We ran r2SCAN+rVV10 on the rubidium sulfide Rb2S2 in Immm, no. 71 and found that its vibrational Helmholtz energy A_vib at 50 K is 23 meV per atom, its vibrational Helmholtz energy A_vib at 100 K is 16 meV per atom, its vibrational Helmholtz energy A_vib at 200 K is -13 meV per atom, its vibrational Helmholtz energy A_vib at 298 K is -52 meV per atom, its vibrational Helmholtz energy A_vib at 600 K is -217 meV per atom and its vibrational Helmholtz energy A_vib at 1000 K is -494 meV per atom.
When the strontium copper sulfide SrCu2S2 in Pnma, no. 62 is calculated with DFT-r2SCAN, the vibrational Helmholtz energy A_vib at 50 K is 29 meV per atom, the vibrational Helmholtz energy A_vib at 100 K is 25 meV per atom, the vibrational Helmholtz energy A_vib at 200 K is 4 meV per atom, the vibrational Helmholtz energy A_vib at 298 K is -27 meV per atom, the vibrational Helmholtz energy A_vib at 600 K is -167 meV per atom and the vibrational Helmholtz energy A_vib at 1000 K is -412 meV per atom.
We ran DFT-r2SCAN on MgNi2P in Pnma and found that its vibrational Helmholtz energy A_vib at 50 K is 43 meV per atom, its vibrational Helmholtz energy A_vib at 100 K is 41 meV per atom, its vibrational Helmholtz energy A_vib at 200 K is 29 meV per atom, its vibrational Helmholtz energy A_vib at 298 K is 7 meV per atom, its vibrational Helmholtz energy A_vib at 600 K is -102 meV per atom and its vibrational Helmholtz energy A_vib at 1000 K is -305 meV per atom.
We ran DFT-r2SCAN on the copper chromium hafnium selenide Cu2Cr3HfSe8 in R-3m, no. 166 and found that its vibrational Helmholtz energy A_vib at 50 K is 30 meV per atom, its vibrational Helmholtz energy A_vib at 100 K is 26 meV per atom, its vibrational Helmholtz energy A_vib at 200 K is 6 meV per atom, its vibrational Helmholtz energy A_vib at 298 K is -25 meV per atom, its vibrational Helmholtz energy A_vib at 600 K is -161 meV per atom and its vibrational Helmholtz energy A_vib at 1000 K is -402 meV per atom.
When Fe2O4Si in Pnma, no. 62 is calculated with r2SCAN+U, the vibrational Helmholtz energy A_vib at 50 K is 76 meV per atom, the vibrational Helmholtz energy A_vib at 100 K is 75 meV per atom, the vibrational Helmholtz energy A_vib at 200 K is 67 meV per atom, the vibrational Helmholtz energy A_vib at 298 K is 52 meV per atom, the vibrational Helmholtz energy A_vib at 600 K is -28 meV per atom and the vibrational Helmholtz energy A_vib at 1000 K is -188 meV per atom.
When AgGe2AsSe6 in C2/c is calculated with r2SCAN+rVV10, the vibrational Helmholtz energy A_vib at 50 K is 24 meV per atom, the vibrational Helmholtz energy A_vib at 100 K is 18 meV per atom, the vibrational Helmholtz energy A_vib at 200 K is -8 meV per atom, the vibrational Helmholtz energy A_vib at 298 K is -45 meV per atom, the vibrational Helmholtz energy A_vib at 600 K is -202 meV per atom and the vibrational Helmholtz energy A_vib at 1000 K is -470 meV per atom.
When K3O6Sb2Sc in P-3m1, no. 164 is calculated with DFT-r2SCAN, the vibrational Helmholtz energy A_vib at 50 K is 50 meV per atom, the vibrational Helmholtz energy A_vib at 100 K is 48 meV per atom, the vibrational Helmholtz energy A_vib at 200 K is 34 meV per atom, the vibrational Helmholtz energy A_vib at 298 K is 11 meV per atom, the vibrational Helmholtz energy A_vib at 600 K is -99 meV per atom and the vibrational Helmholtz energy A_vib at 1000 K is -302 meV per atom.
When Al6B5F3O15 in P63/m, no. 176 is calculated with DFT-r2SCAN, the vibrational Helmholtz energy A_vib at 50 K is 110 meV per atom, the vibrational Helmholtz energy A_vib at 100 K is 110 meV per atom, the vibrational Helmholtz energy A_vib at 200 K is 106 meV per atom, the vibrational Helmholtz energy A_vib at 298 K is 98 meV per atom, the vibrational Helmholtz energy A_vib at 600 K is 46 meV per atom and the vibrational Helmholtz energy A_vib at 1000 K is -72 meV per atom.
When Na2TiF6 in P321 is calculated with DFT-r2SCAN, the vibrational Helmholtz energy A_vib at 50 K is 51 meV per atom, the vibrational Helmholtz energy A_vib at 100 K is 48 meV per atom, the vibrational Helmholtz energy A_vib at 200 K is 35 meV per atom, the vibrational Helmholtz energy A_vib at 298 K is 13 meV per atom, the vibrational Helmholtz energy A_vib at 600 K is -95 meV per atom and the vibrational Helmholtz energy A_vib at 1000 K is -294 meV per atom.
When Sc3Ga5O12 in Ia-3d is calculated with DFT-r2SCAN, the vibrational Helmholtz energy A_vib at 50 K is 70 meV per atom, the vibrational Helmholtz energy A_vib at 100 K is 69 meV per atom, the vibrational Helmholtz energy A_vib at 200 K is 61 meV per atom, the vibrational Helmholtz energy A_vib at 298 K is 46 meV per atom, the vibrational Helmholtz energy A_vib at 600 K is -35 meV per atom and the vibrational Helmholtz energy A_vib at 1000 K is -197 meV per atom.
When the silver magnesium chromium oxide Ag2MgCr2O8 in Amm2, no. 38 is calculated with DFT-r2SCAN, the vibrational Helmholtz energy A_vib at 50 K is 67 meV per atom, the vibrational Helmholtz energy A_vib at 100 K is 63 meV per atom, the vibrational Helmholtz energy A_vib at 200 K is 49 meV per atom, the vibrational Helmholtz energy A_vib at 298 K is 27 meV per atom, the vibrational Helmholtz energy A_vib at 600 K is -76 meV per atom and the vibrational Helmholtz energy A_vib at 1000 K is -267 meV per atom.
When GeO5RuSr in C2/c, no. 15 is calculated with DFT-r2SCAN, the vibrational Helmholtz energy A_vib at 50 K is 68 meV per atom, the vibrational Helmholtz energy A_vib at 100 K is 67 meV per atom, the vibrational Helmholtz energy A_vib at 200 K is 58 meV per atom, the vibrational Helmholtz energy A_vib at 298 K is 41 meV per atom, the vibrational Helmholtz energy A_vib at 600 K is -45 meV per atom and the vibrational Helmholtz energy A_vib at 1000 K is -214 meV per atom.
When the cobalt tin sulfide CoSnS in P21/c, no. 14 is calculated with DFT-r2SCAN, the vibrational Helmholtz energy A_vib at 50 K is 42 meV per atom, the vibrational Helmholtz energy A_vib at 100 K is 40 meV per atom, the vibrational Helmholtz energy A_vib at 200 K is 26 meV per atom, the vibrational Helmholtz energy A_vib at 298 K is 3 meV per atom, the vibrational Helmholtz energy A_vib at 600 K is -109 meV per atom and the vibrational Helmholtz energy A_vib at 1000 K is -316 meV per atom.
When B2H8KRb in R-3m, no. 166 is calculated with DFT-r2SCAN, the vibrational Helmholtz energy A_vib at 50 K is 178 meV per atom, the vibrational Helmholtz energy A_vib at 100 K is 176 meV per atom, the vibrational Helmholtz energy A_vib at 200 K is 167 meV per atom, the vibrational Helmholtz energy A_vib at 298 K is 154 meV per atom, the vibrational Helmholtz energy A_vib at 600 K is 88 meV per atom and the vibrational Helmholtz energy A_vib at 1000 K is -37 meV per atom.
When Cs2MnO7P2 in Pnma, no. 62 is calculated with r2SCAN+U, the vibrational Helmholtz energy A_vib at 50 K is 77 meV per atom, the vibrational Helmholtz energy A_vib at 100 K is 73 meV per atom, the vibrational Helmholtz energy A_vib at 200 K is 58 meV per atom, the vibrational Helmholtz energy A_vib at 298 K is 36 meV per atom, the vibrational Helmholtz energy A_vib at 600 K is -65 meV per atom and the vibrational Helmholtz energy A_vib at 1000 K is -251 meV per atom.
We ran r2SCAN+U on NaCrGe2O6 in C2/c and found that its vibrational Helmholtz energy A_vib at 50 K is 74 meV per atom, its vibrational Helmholtz energy A_vib at 100 K is 73 meV per atom, its vibrational Helmholtz energy A_vib at 200 K is 65 meV per atom, its vibrational Helmholtz energy A_vib at 298 K is 50 meV per atom, its vibrational Helmholtz energy A_vib at 600 K is -30 meV per atom and its vibrational Helmholtz energy A_vib at 1000 K is -191 meV per atom.
When the strontium erbium sulfide SrEr2S4 in Pnma, no. 62 is calculated with DFT-r2SCAN, the vibrational Helmholtz energy A_vib at 50 K is 32 meV per atom, the vibrational Helmholtz energy A_vib at 100 K is 29 meV per atom, the vibrational Helmholtz energy A_vib at 200 K is 10 meV per atom, the vibrational Helmholtz energy A_vib at 298 K is -19 meV per atom, the vibrational Helmholtz energy A_vib at 600 K is -151 meV per atom and the vibrational Helmholtz energy A_vib at 1000 K is -386 meV per atom.
We ran DFT-r2SCAN on β-BaP2Zn2 and found that its vibrational Helmholtz energy A_vib at 50 K is 30 meV per atom, its vibrational Helmholtz energy A_vib at 100 K is 25 meV per atom, its vibrational Helmholtz energy A_vib at 200 K is 4 meV per atom, its vibrational Helmholtz energy A_vib at 298 K is -28 meV per atom, its vibrational Helmholtz energy A_vib at 600 K is -169 meV per atom and its vibrational Helmholtz energy A_vib at 1000 K is -416 meV per atom.
When the calcium rhodium oxide CaRhO3 in Cmcm, no. 63 is calculated with DFT-r2SCAN, the vibrational Helmholtz energy A_vib at 50 K is 66 meV per atom, the vibrational Helmholtz energy A_vib at 100 K is 65 meV per atom, the vibrational Helmholtz energy A_vib at 200 K is 58 meV per atom, the vibrational Helmholtz energy A_vib at 298 K is 44 meV per atom, the vibrational Helmholtz energy A_vib at 600 K is -36 meV per atom and the vibrational Helmholtz energy A_vib at 1000 K is -199 meV per atom.
When the sodium tungsten phosphide Na6WP4 in P63mc, no. 186 is calculated with DFT-r2SCAN, the vibrational Helmholtz energy A_vib at 50 K is 34 meV per atom, the vibrational Helmholtz energy A_vib at 100 K is 31 meV per atom, the vibrational Helmholtz energy A_vib at 200 K is 13 meV per atom, the vibrational Helmholtz energy A_vib at 298 K is -15 meV per atom, the vibrational Helmholtz energy A_vib at 600 K is -143 meV per atom and the vibrational Helmholtz energy A_vib at 1000 K is -373 meV per atom.
When C2N4OY2 in C2/c, no. 15 is calculated with DFT-r2SCAN, the vibrational Helmholtz energy A_vib at 50 K is 100 meV per atom, the vibrational Helmholtz energy A_vib at 100 K is 99 meV per atom, the vibrational Helmholtz energy A_vib at 200 K is 91 meV per atom, the vibrational Helmholtz energy A_vib at 298 K is 77 meV per atom, the vibrational Helmholtz energy A_vib at 600 K is 1 meV per atom and the vibrational Helmholtz energy A_vib at 1000 K is -149 meV per atom.
We ran DFT-r2SCAN on B4GaNa3O9 in P21/m, no. 11 and found that its vibrational Helmholtz energy A_vib at 50 K is 102 meV per atom, its vibrational Helmholtz energy A_vib at 100 K is 101 meV per atom, its vibrational Helmholtz energy A_vib at 200 K is 94 meV per atom, its vibrational Helmholtz energy A_vib at 298 K is 82 meV per atom, its vibrational Helmholtz energy A_vib at 600 K is 15 meV per atom and its vibrational Helmholtz energy A_vib at 1000 K is -124 meV per atom.
When K2Mn(SO4)2·2H2O in P-1 is calculated with r2SCAN+U, the vibrational Helmholtz energy A_vib at 50 K is 130 meV per atom, the vibrational Helmholtz energy A_vib at 100 K is 128 meV per atom, the vibrational Helmholtz energy A_vib at 200 K is 118 meV per atom, the vibrational Helmholtz energy A_vib at 298 K is 103 meV per atom, the vibrational Helmholtz energy A_vib at 600 K is 25 meV per atom and the vibrational Helmholtz energy A_vib at 1000 K is -126 meV per atom.
When the rubidium copper chloride Rb3Cu2Cl7 in Ccce, no. 68 is calculated with r2SCAN+rVV10, the vibrational Helmholtz energy A_vib at 50 K is 24 meV per atom, the vibrational Helmholtz energy A_vib at 100 K is 18 meV per atom, the vibrational Helmholtz energy A_vib at 200 K is -8 meV per atom, the vibrational Helmholtz energy A_vib at 298 K is -44 meV per atom, the vibrational Helmholtz energy A_vib at 600 K is -200 meV per atom and the vibrational Helmholtz energy A_vib at 1000 K is -467 meV per atom.
We ran r2SCAN+U on Mn(SO2)2(AsF6)2 in Fdd2 and found that its vibrational Helmholtz energy A_vib at 50 K is 65 meV per atom, its vibrational Helmholtz energy A_vib at 100 K is 60 meV per atom, its vibrational Helmholtz energy A_vib at 200 K is 44 meV per atom, its vibrational Helmholtz energy A_vib at 298 K is 20 meV per atom, its vibrational Helmholtz energy A_vib at 600 K is -89 meV per atom and its vibrational Helmholtz energy A_vib at 1000 K is -290 meV per atom.
We ran DFT-r2SCAN on LaNi intermetallic in Cmcm, no. 63 and found that its vibrational Helmholtz energy A_vib at 50 K is 15 meV per atom, its vibrational Helmholtz energy A_vib at 100 K is 6 meV per atom, its vibrational Helmholtz energy A_vib at 200 K is -26 meV per atom, its vibrational Helmholtz energy A_vib at 298 K is -70 meV per atom, its vibrational Helmholtz energy A_vib at 600 K is -251 meV per atom and its vibrational Helmholtz energy A_vib at 1000 K is -551 meV per atom.
When the barium gallium aluminum oxide BaGaAlO4 in C2, no. 5 is calculated with DFT-r2SCAN, the vibrational Helmholtz energy A_vib at 50 K is 69 meV per atom, the vibrational Helmholtz energy A_vib at 100 K is 66 meV per atom, the vibrational Helmholtz energy A_vib at 200 K is 54 meV per atom, the vibrational Helmholtz energy A_vib at 298 K is 35 meV per atom, the vibrational Helmholtz energy A_vib at 600 K is -60 meV per atom and the vibrational Helmholtz energy A_vib at 1000 K is -240 meV per atom.
We ran r2SCAN+rVV10 on HgO in P3221 and found that its vibrational Helmholtz energy A_vib at 50 K is 42 meV per atom, its vibrational Helmholtz energy A_vib at 100 K is 36 meV per atom, its vibrational Helmholtz energy A_vib at 200 K is 14 meV per atom, its vibrational Helmholtz energy A_vib at 298 K is -18 meV per atom, its vibrational Helmholtz energy A_vib at 600 K is -154 meV per atom and its vibrational Helmholtz energy A_vib at 1000 K is -393 meV per atom.
We ran r2SCAN+U on B6BiFeO18Sr6 in R-3, no. 148 and found that its vibrational Helmholtz energy A_vib at 50 K is 85 meV per atom, its vibrational Helmholtz energy A_vib at 100 K is 83 meV per atom, its vibrational Helmholtz energy A_vib at 200 K is 73 meV per atom, its vibrational Helmholtz energy A_vib at 298 K is 56 meV per atom, its vibrational Helmholtz energy A_vib at 600 K is -29 meV per atom and its vibrational Helmholtz energy A_vib at 1000 K is -194 meV per atom.
We ran DFT-r2SCAN on gamma-NOTa and found that its vibrational Helmholtz energy A_vib at 50 K is 71 meV per atom, its vibrational Helmholtz energy A_vib at 100 K is 70 meV per atom, its vibrational Helmholtz energy A_vib at 200 K is 60 meV per atom, its vibrational Helmholtz energy A_vib at 298 K is 43 meV per atom, its vibrational Helmholtz energy A_vib at 600 K is -43 meV per atom and its vibrational Helmholtz energy A_vib at 1000 K is -212 meV per atom.
We ran DFT-r2SCAN on the barium lanthanum rhodium oxide Ba3LaRhO6 in R-3c, no. 167 and found that its vibrational Helmholtz energy A_vib at 50 K is 46 meV per atom, its vibrational Helmholtz energy A_vib at 100 K is 43 meV per atom, its vibrational Helmholtz energy A_vib at 200 K is 29 meV per atom, its vibrational Helmholtz energy A_vib at 298 K is 6 meV per atom, its vibrational Helmholtz energy A_vib at 600 K is -106 meV per atom and its vibrational Helmholtz energy A_vib at 1000 K is -312 meV per atom.
When HO2SrV in P4/mmm, no. 123 is calculated with DFT-r2SCAN, the vibrational Helmholtz energy A_vib at 50 K is 85 meV per atom, the vibrational Helmholtz energy A_vib at 100 K is 83 meV per atom, the vibrational Helmholtz energy A_vib at 200 K is 75 meV per atom, the vibrational Helmholtz energy A_vib at 298 K is 60 meV per atom, the vibrational Helmholtz energy A_vib at 600 K is -20 meV per atom and the vibrational Helmholtz energy A_vib at 1000 K is -179 meV per atom.